Calculated properties

At the PBE+D3(BJ) level, a freestanding sheet of magnesium zinc chloride Mg<sub>2</sub>ZnCl<sub>6</sub> (space group C2/m, #12) (2 layers) shows an electron affinity of 3.08 eV.

At the PET-OMAD-S (machine-learned potential) level, the (010) surface of TaVO5 (space group P21/m) (7.4 Å film) shows a surface energy of 0.57 J/m2.

At the LDA level, a freestanding sheet of r-BN (space group R3m, #160) (1 layer) shows an ionization energy of 6.09 eV.

At the r2SCAN level, MgGeO3 (space group C2/m) (remark: doubtful) shows a hole mass (harmonic mean over directions) of 3.024 m_e.

According to r2SCAN, cesium incorporated on the strontium sublattice in intermetallic SrAu<sub>5</sub> (space group P6/mmm, #191) (16.7% Cs) has a lattice constant a of 5.755 Å, a lattice constant c of 4.530 Å, a mean distance from the doped site to its 18 nearest neighbours of 3.612 Å and a change in volume per atom of 1.485 %.

At the CHGNet 0.3.0 (machine-learned potential) level, a (100)-oriented surface of indium gallium arsenide In<sub>3</sub>Ga<sub>2</sub>As<sub>5</sub> (space group I-4m2, #119) (8.5 Å film) shows a surface energy of 0.18 J/m2.

According to HSE06@PBE, a (100)-oriented surface of GeSiO<sub>4</sub> (space group Pmn2<sub>1</sub>, #31) (4.2 Å film) has a calculated smallest direct gap of 1.881 eV.

According to PBEsol, a (100)-oriented surface of intermetallic SrPdCdGa<sub>2</sub> (space group P4/nmm, #129) (6.6 Å film) has a surface energy of 0.97 J/m2.

At the LDA level, aluminum incorporated on the germanium sublattice (site 2 of 3) in Ge<sub>3</sub>Si<sub>2</sub>C (space group P3m1, #156) (16.7% Al) shows a density of states within about 0.4 eV of the Fermi level of 0.162 states/eV per atom.

At the PBEsol level, the (11-20) surface of InAl2P2As (space group P3m1) (4.0 Å film) shows an ionization energy of 5.72 eV.

According to AM05, D019 MgCd<sub>3</sub> (space group P6<sub>3</sub>/mmc, #194) (remark: doubtful) has a density of states within about 0.4 eV of the Fermi level of 0.286 states/eV per atom.

According to rSCAN, the tin silicide SnSi<sub>7</sub> (space group P3m1, #156) has a density of states within about 0.4 eV of the Fermi level of 0.072 states/eV per atom.

According to HSE06@PBE, a (10-10)-oriented surface of wurtzite AlP (space group P6<sub>3</sub>mc, #186) (16.7 Å film) has an electron affinity of 3.59 eV.

At the r2SCAN level, a (010)-oriented surface of nickel silicide NiSi (space group Pmmn, #59) (6.5 Å film) shows a density of states at the Fermi level of 0.304 states/eV per atom.

According to PBE, Pb<sub>3</sub>Sn<sub>2</sub>S<sub>4</sub>Se (space group Cm, #8) has a lattice constant a of 7.318 Å, a lattice constant b of 4.225 Å and a lattice constant c of 17.49 Å.

According to PBE, a (001) slab of magnesium zinc oxide Mg<sub>2</sub>ZnO<sub>3</sub> (about 9 Å thick ({110} on the underlying cubic axes), with Ca for the outermost Mg) has a mean distance to the nearest neighbour of 2.126 Å, a height between the outermost atoms of 7.760 Å and a distance from a replaced site to the nearest atom of the rest of the film of 2.138 Å.